Simulation summary

formula	symmetry	system	theory	remark	result
0.5 ML O(3-fold hollow)/Mo(110)-(2×1)	-	C atom (in C3H3N2; bonded to 2 N, and to 2 Mo of the surface) of reacted imidazole (split into C3H3N2 (on Mo) and H (on Mo)), at a coverage of 0.89/nm²	r²SCAN on r²SCAN+rVV10 geometries	other products may be lower	initial-state Bader charge of C (no core hole) 0.76 e; Bader charge of C with the core hole (hole charge included) -0.22 e; adsorbate Bader electron gain in the core-hole state (overstates charge transfer) 0.78
clean α-Al2O3(0001) surface	-	C atom (in C5H7O2; bonded to H and 2 C) of reacted acetylacetone (enol) (split into C5H7O2 (on Al) and H (on O)), at a coverage of 0.73/nm²	r²SCAN on r²SCAN+rVV10 geometries	other products may be lower	initial-state Bader charge of C (no core hole) 0.12 e; Bader charge of C with the core hole (hole charge included) -1.22 e; adsorbate Bader electron gain in the core-hole state (overstates charge transfer) 0.12
(-111)-oriented monoclinic HfO2 after surface hydroxylation (2.3 × 10¹⁴ terminal and 2.3 × 10¹⁴ bridging OH groups/cm²)	-	C atom (in CO2; bonded to 2 O, and to O of the surface) of reacted CO2 (turned into CHO3 (with OH from the slab, on Hf)), at a coverage of 0.76/nm²	r²SCAN on r²SCAN+rVV10 geometries	other products may be lower; less sure, as electrons probably drifted into a level that the hole pulls down	Bader charge of C with the core hole (hole charge included) 1.00 e; adsorbate Bader electron gain in the core-hole state (overstates charge transfer) 0.87
0.25 ML O(hcp)/Ru(0001)-(2×2)	-	C atom (bonded to 3 H and Al; one of 2 alike) of intact adsorbed AlMe2Cl, at a coverage of 0.99/nm²	r²SCAN on r²SCAN+rVV10 geometries	-	initial-state Bader charge of C (no core hole) -0.73 e; Bader charge of C with the core hole (hole charge included) -1.38 e; adsorbate Bader electron gain in the core-hole state (overstates charge transfer) 0.26
(111) surface of TiN with a full oxygen overlayer where the next nitrogen layer would lie and hydrogen on every third oxygen atom	-	C atom (in C4H12N, which has no bond to the surface; bonded to 3 H and C) of reacted BuNH2 (turned into C4H12N (with H from the slab, with no bond to the surface)), at a coverage of 1.08/nm²	r²SCAN on r²SCAN+rVV10 geometries	an idealized termination; other products may be lower	initial-state Bader charge of C (no core hole) -0.01 e
diamond(111), with one H on each top C atom	-	surface C atom (bonded to H and 3 C; level with the surface's top heavy atom; one of 16 alike)	r²SCAN on r²SCAN+rVV10 geometries	-	initial-state Bader charge of C (no core hole) -0.01 e; Bader charge of C with the core hole (hole charge included) -1.06 e
clean Si(100)-p(2×2) with buckled dimers	-	C atom (bonded to O and Co, and to Si of the surface) of intact adsorbed Co(CO)3(NO), at a coverage of 0.85/nm²	r²SCAN on r²SCAN+rVV10 geometries	less sure, as electrons probably drifted into a level that the hole pulls down	Bader charge of C with the core hole (hole charge included) -0.14 e; adsorbate Bader electron gain in the core-hole state (overstates charge transfer) 0.57
uncovered (0001) face of cobalt	-	C atom (in C10H9Ru; bonded to H, 2 C and Ru; one of 9 alike) of reacted RuCp2 (split into C10H9Ru (on Co) and H (on Co)), at a coverage of 1.19/nm²	r²SCAN on r²SCAN+rVV10 geometries	other products may be lower; the hole is probably overscreened in this small cell; a charge-transfer final state, so the main line may lie higher	Bader charge of C with the core hole (hole charge included) -1.24 e; adsorbate Bader electron gain in the core-hole state (overstates charge transfer) 0.57
gaseous dichlorodimethylsilane (SiMe2Cl2)	-	C atom (bonded to 3 H and Si; one of 2 alike), isolated molecule	r²SCAN on r²SCAN+rVV10 geometries	-	initial-state Bader charge of C (no core hole) -0.69 e; Bader charge of C with the core hole (hole charge included) -1.41 e
hydroxylated α-cristobalite SiO2(101) (single silanols, 4.9 OH/nm²)	-	C atom (in C9H22N3, which has no bond to the surface; bonded to 3 N) of reacted N,N'-diisopropyl-N'',N''-dimethylguanidine (turned into C9H22N3 (with H from the slab, with no bond to the surface)), at a coverage of 0.61/nm²	r²SCAN on r²SCAN+rVV10 geometries	other products may be lower	initial-state Bader charge of C (no core hole) 1.76 e; Bader charge of C with the core hole (hole charge included) 0.20 e; adsorbate Bader electron gain in the core-hole state (overstates charge transfer) 0.10
bare RuAl (110) substrate	-	C atom (bonded to 3 H and Si; one of 3 alike) of intact adsorbed SiMe3(NMe2), at a coverage of 1.00/nm²	r²SCAN on r²SCAN+rVV10 geometries	the hole is probably overscreened in this small cell; a charge-transfer final state, so the main line may lie higher	Bader charge of C with the core hole (hole charge included) -1.41 e; adsorbate Bader electron gain in the core-hole state (overstates charge transfer) 0.56
β-silicon nitride	#176	C_N-P_Si associate, charge 0, on the N site with 3 Si at 1.73 to 1.74 Å, atom: C with 1 P at 1.66 Å and 2 Si at 1.77 to 1.78 Å, part of the defect	r2SCAN	-	ground-state partial charge on carbon from Bader analysis -2.60 e
bare Ir(111)	-	C atom (bonded to H and C, and to 2 Ir of the surface; one of 2 alike) of intact adsorbed C2H2, coverage 0.98 per nm²	r²SCAN on r²SCAN+rVV10 geometries	-	initial-state Bader charge of C (no core hole) -0.20 e; Bader charge of C with the core hole (hole charge included) -1.10 e; adsorbate Bader electron gain in the core-hole state (overstates charge transfer) 1.03
4H-SiC	P63mc	Si on C's site next to a vacancy of C, 4H polytype, charge +2, on the C site with 4 Si at 1.89 Å, atom: C with 4 Si at 1.81 to 1.94 Å, 3.1 Å from the defect	r2SCAN	leaves out electrons in basins with no nucleus	ground-state partial charge on carbon from Bader analysis -2.71 e; Bader charge difference Δq of C (defective minus pristine crystal) 0.02 e
gaseous dimethyl disulfide (Me2S2)	-	C atom (bonded to 3 H and S; one of 2 alike), isolated gas-phase molecule	r²SCAN on r²SCAN+rVV10 geometries	-	initial-state Bader charge of C (no core hole) -0.07 e; Bader charge of C with the core hole (hole charge included) -1.08 e
amorphous InGaZnO4 with 6.9 OH per nm²	-	C atom (in C2H6GaO; bonded to 2 H, C and Ga) of the adsorbed product of the step O-GaEt2* + H2O → O-GaEt(OH)* + C2H6 (earlier: GaEt3 binds at O-H and loses Et as C2H6), coverage 0.86 per nm²	r²SCAN on r²SCAN+rVV10 geometries	one small patch, and a learned potential made the glass; the surface is metastable, as it has a lower form; the product may have lower forms	initial-state Bader charge of C (no core hole) -0.30 e; Bader charge of C with the core hole (hole charge included) -1.17 e; adsorbate Bader electron gain in the core-hole state (overstates charge transfer) 0.22
clean Ge(100)-p(2×2) with buckled dimers	-	C atom (bonded to 2 H, O and C) of intact adsorbed EtOH, at a coverage of 0.78/nm²	r²SCAN on r²SCAN+rVV10 geometries	less sure, as electrons probably drifted into a level that the hole pulls down	Bader charge of C with the core hole (hole charge included) -0.62 e; adsorbate Bader electron gain in the core-hole state (overstates charge transfer) 0.20
bare (10-10) facet of hexagonal wurtzite ZnO	-	C atom (in C2H6N; bonded to 3 H and N; C-N 1.45 Å) of the adsorbed product of the step Hf(NMe2)4 → Hf(NMe2)3* + NMe2*, at a coverage of 0.75/nm²	r²SCAN on r²SCAN+rVV10 geometries	the product may have lower forms	initial-state Bader charge of C (no core hole) 0.36 e; Bader charge of C with the core hole (hole charge included) -0.74 e; adsorbate Bader electron gain in the core-hole state (overstates charge transfer) 0.20
gaseous tris(ethylcyclopentadienyl)yttrium (Y(EtCp)3)	-	C atom (bonded to H, 2 C and Y; C-C 1.41 to 1.42 Å, C-Y 2.65 Å; one of 6 alike), isolated molecule	r²SCAN on r²SCAN+rVV10 geometries	-	initial-state Bader charge of C (no core hole) -0.16 e; Bader charge of C with the core hole (hole charge included) -1.29 e; initial-state C 1s CLS range over like atoms (max − min) 0.07 eV
Ti2N (dititanium nitride)	#136	C_i center, alternative low-energy site, C coordinated by 6 Ti, 1.78 Å from the nearest ideal Ti position	r2SCAN	-	net Bader charge of carbon -1.87 e; carbon atomic volume V from Bader partitioning 11.9 Å^3
bare NiAl (110) substrate	-	C atom (bonded to 3 H and C) of intact adsorbed EtCOOH, at a coverage of 1.08/nm²	r²SCAN on r²SCAN+rVV10 geometries	-	initial-state Bader charge of C (no core hole) -0.02 e
CoSi2(111) (bare, Si-Co-Si termination)	-	C atom (in CH3Zn; bonded to 3 H and Zn) of reacted ZnMe2 (split into CH3Zn (on Co) and CH3 (on Si)), at a coverage of 0.91/nm²	r²SCAN on r²SCAN+rVV10 geometries	other products may be lower	initial-state Bader charge of C (no core hole) -0.33 e; Bader charge of C with the core hole (hole charge included) -1.17 e; adsorbate Bader electron gain in the core-hole state (overstates charge transfer) 0.55
GaN(10-10), with one NH2 on each top Ga and one H on each top N	-	C atom (in C3H9Si; bonded to 3 H and Si; one of 3 alike) of the adsorbed product of the step N-H* + SiMe3(NMe2) → N-SiMe3* + HNMe2, coverage 1.01 per nm²	r²SCAN on r²SCAN+rVV10 geometries	the product may have lower forms	initial-state Bader charge of C (no core hole) -0.69 e; Bader charge of C with the core hole (hole charge included) -1.38 e; adsorbate Bader electron gain in the core-hole state (overstates charge transfer) 0.12
Ti (titanium)	#194	diffusion of interstitial carbon, at the highest-energy saddle point for 3D diffusion, C coordinated by 6 Ti	r2SCAN	-	net Bader charge of carbon -2.03 e; carbon atomic volume V from Bader partitioning 13.9 Å^3